Calculated properties

| Compound | Space group | Case | Method | Remark | Result |
|---|---|---|---|---|---|
| Ti2TaC | P6_3/mmc | under 10 GPa | HSE03 | - | DOS within ~0.2 eV of E_F 0.675 states/eV per atom |
| BaEuAg2Cu2Ge4 | C222 | uniaxially strained by +2% along [001], zero transverse strain | PBEsol | - | calculated bandgap energy 0.00 eV |
| Ni2AuAgIn2 | Amm2 | - | HSE06 | doubtful: it includes the strain energy of another functional's geometry | formation energy from the elements -0.10 eV per atom |
| SrMn2N3 | Cmcm | -0.75% biaxial strain in the (010) plane | PBEsol | - | calculated bandgap energy 0.00 eV |
| Ba3Sr2CaPd3Ag3 | C2 | (100) plane strained biaxially by +2% | PBEsol | - | volume per atom 29.8 Å3/atom |
| TeAsI | P2_1/m | (100) plane strained biaxially by +2.4% | evGW@r²SCAN | - | calculated bandgap energy 1.42 eV |
| CdMgSSe | R3m | - | HSE06 | - | calculated lowest direct bandgap 2.207 eV |
| Hf2NbAl | Cmcm | - | HSE06 | - | volume per atom 19.4 Å3/atom |
| BaCa3Sn2Sb4 | C2 | at 2 GPa | r²SCAN | - | DOS within ~0.2 eV of E_F 0.329 states/eV per atom |
| Sr4Pd3Sn | Pmm2 | - | PET-OMat-S (machine-learned potential) | - | G_H 13.97 GPa; Young's modulus (Voigt–Reuss–Hill average) 36.59 GPa; ν_H 0.310; polycrystalline longitudinal sound velocity 3.056 km/s; polycrystalline shear wave velocity 1.604 km/s; elastic Debye temperature θ_D 171.6 K |
| SrTa4O11 | P6_322 | uniaxial strain ε = +2% along [1-100] | HSE03 | - | calculated lowest direct bandgap 4.930 eV |
| BaNiCu2 | R3m | (0001) plane strained biaxially by +2% | r²SCAN | - | DOS within ~0.2 eV of E_F 0.543 states/eV per atom; average v_F 5.198 10⁵ m/s; total energy per atom referenced to zero strain 8.491 meV/atom; mean in-plane stress σ_∥ (positive = tensile) 3.423 GPa |
| Sc4AsTeSe3 | P1 | P1 configuration | PBEsol | - | calculated bandgap energy 0.00 eV |
| C10H12As2O4 | P-1 | - | BEEF-vdW | - | volume per atom 12.5 Å3/atom |
| Hg2SiTe4 | I-42m | - | AM05 | - | G_H 13.51 GPa; Young's modulus (Voigt–Reuss–Hill average) 34.63 GPa; elastic constant C11 41.07 GPa; elastic constant C12 15.38 GPa; elastic constant C13 22.54 GPa |
| Pt2CoPdNi4Si4 | Amm2 | - | PET-OMAD-S (machine-learned potential) | - | volume per atom 12.1 Å3/atom |